Simulation summary

crystal & space group & system & method & remark & result \\
\hline
4H-carborundum & P6_3mc & boron-arsenic pair (B(C)–As(Si)), 4H polytype, charge +1, spin 1/2, on the quasi-cubic site of C and the quasi-cubic site of Si, about C1 symmetry, nucleus: Si with 4 C at 1.88 to 1.91 Å, 4.77 Å from the atom with the most spin & HSE06 hybrid DFT & probably depends on the cell's size & integrated spin magnetization in the atom's Voronoi volume 0.013 electrons; l = 0 projected spin population in the atom's PAW sphere -0.001 electrons; p contribution to the site's PAW-sphere spin magnetisation 0.008 electrons; d-projected spin magnetization within the atom's PAW sphere 0.006 electrons \\
diamond cubic elemental silicon & Fd-3m & silicon-bismuth pair (Si(i)–Bi(Si)), charge 0, spin 1/2, about Cs symmetry, nucleus: Bi with 5 Si at 2.53 to 3.06 Å, part of the defect and with the most spin & DD-PBE0 on HSE06 geometries & - & integrated spin magnetization in the atom's Voronoi volume 0.348 electrons \\